| Formula | Symmetry | System | Functional | Remark | Result |
|---|---|---|---|---|---|
| YIr2O6 | P-31m | - | r2SCAN+DMFT at 600 K with no U on the anions | as a metal, which may be false | ratio of DMFT to DFT optical spectral weight up to 0.5 eV 94 %; DMFT luminous transmittance of a 10 nm thick film 86.7 %; fraction of incident solar energy absorbed by the flat metal surface in DMFT 71 %; α(633 nm) from DMFT 4.5 per μm; DMFT-calculated reflectivity R at λ = 633 nm 7 %; paramagnetic gap from the DMFT optics calculation 0.0 eV |
| CdAl4P4Se | R3m | - | r2SCANh | without LO-TO splitting | highest-frequency Γ mode without LO–TO splitting 466 cm^-1 |
| shandite-type Co3Sn2S2 | - | - | DFT (r2SCAN) | - | minimum plasma energy ħω_p over all directions 1.31 eV; largest principal plasma frequency 1.33 eV; Drude plasma frequency for E ∥ a 1.33 eV; ω_p (E ∥ b) 1.33 eV; plasma frequency for light polarized along c 1.31 eV; v_F (rms) 2.08 10⁵ m/s |
| BiIn4Se3 | I4/mmm | - | the Boltzmann equation for a metal (on r2SCAN's electron-phonon coupling, with PBEsol's spin-orbit correction) | - | electron λ_mfp (300 K, r2SCAN, any SOC correction applied) 3.7 nm; r2SCAN electron-phonon resistivity at 300 K, SOC-corrected where applicable 49.19 uOhm cm; r2SCAN resistivity of a square wire of width 8 nm at 300 K, including any spin-orbit correction 64.6 uOhm cm; Drude relaxation time at 300 K (r2SCAN, with any spin-orbit correction) 4.0 fs; ratio of the largest to the smallest principal resistivity 1.15; phonon-limited resistivity along the most conductive direction at 300 K 47.00 uOhm cm |
| NaAl6Sb7Te8Cl24 | P1 | (001) surface | r2SCAN+rVV10 | - | surface energy σ 0.16 J/m2 |
| zinc aluminate spinel | - | - | an optimally tuned hybrid with spin-orbit coupling | - | calculated band gap 7.53 eV |
| ScInS3 | Cmc21 | - | TASK | - | excess of the minimum direct energy gap over E_g (DFT, TASK functional) 0.05 eV |
| ZrCr6Si6 | P6/mmm | - | DFT (r2SCAN) | - | shear modulus of elasticity 141 GPa; elastic modulus 347 GPa |